With MACE-MPA-0 (machine-learned potential), we obtain for a neutral Te vacancy in RbFeTe2 (C2/c) (32-atom cell, chemical potentials of the pure elements) a formation energy of 1.26 eV.
Calculations on a neutral Li interstitial in cubic SrSnO3 (Pm-3m) (40-atom cell, from the pure elements) with RPBE+D3 (remark: doubtful: it includes the strain energy of another functional's geometry) yield a formation energy of 0.58 eV.
Calculations on a neutral Ge-on-S antisite in Ge3SSeTe (P3m1) (24-atom cell, from the pure elements) with PET-OMat-S (machine-learned potential) yield a formation energy of 1.42 eV.
With DFT (PBEsol), we obtain for the neutral Li interstitial in ordered Ge0.4Si0.6 (R3m) (Si-rich limit, 40-atom supercell) (remark: doubtful: it includes the strain energy of another functional's geometry) a formation energy of 0.04 eV.
Calculations on a neutral Ti vacancy (site 1 of 3) in HfTi2N3 (P2/m) (24-atom cell, chemical potentials of the pure elements) with r²SCAN+SOC (remark: doubtful: it includes the strain energy of another functional's geometry) yield a formation energy of 2.41 eV.
With DFT (r2SCAN), we obtain for a neutral F vacancy in AgAuF4 (I4/mcm) (24-atom cell, chemical potentials of the pure elements) a formation energy of 3.04 eV.
With DFT (PBEsol), we obtain for a neutral As vacancy in CuAu-I-type GaAs0.5Sb0.5 (in-plane strain: +2.4% biaxial, plane: (001), cell size: 32 atoms, μi = μi(pure element)) a formation energy of 3.03 eV.
Calculations on neutral P on the As site in GaAlPAs (P3m1) (36-atom cell, chemical potentials of the pure elements) with DFT (PBEsol) yield a formation energy of -0.29 eV.
Calculations on a neutral Sb vacancy (site 2 of 2) in GeSb2S4 (R3m) (28-atom cell, from the pure elements) with rVV10 yield a formation energy of 1.18 eV.
With DFT-LDA, we obtain for neutral Ta on the Ti site in TiTaNbC3 (Cm) (in-plane strain: +0.75% biaxial, plane: (10-10), cell size: 24 atoms, μi = μi(pure element)) a formation energy of 0.49 eV.
With DFT (PBEsol), we obtain for a neutral N vacancy in Hf5CN4 (I4/m) (30-atom cell, from the pure elements) a formation energy of 3.73 eV.
With rVV10, we obtain for a neutral Te vacancy (site 1 of 3) in Mo2STe3 (P3m1) (24-atom cell, from the pure elements) a formation energy of 2.21 eV.
With DFT (r2SCAN), we obtain for neutral Ge on the Te site (site 1 of 2) in Ge7SeTe6 (R3) (28-atom cell, chemical potentials of the pure elements) (remark: doubtful) a formation energy of 1.58 eV.
With SevenNet-l3i5 (machine-learned potential), we obtain for a neutral O vacancy in Bi2O2Se (I4/mmm) (25-atom cell, from the pure elements) a formation energy of 3.64 eV.
With DFT (PBEsol), we obtain for a neutral Mo vacancy in MoPt2Si3 (Pmc21) (24-atom cell, chemical potentials of the pure elements) a formation energy of 2.50 eV.
Calculations on a neutral C self-interstitial in hexagonal graphite (C) (36-atom cell, chemical potentials of the pure elements) with SCC-DFTB+LJ (tight binding) (remark: doubtful: it includes the strain energy of another functional's geometry) yield a formation energy of 8.40 eV.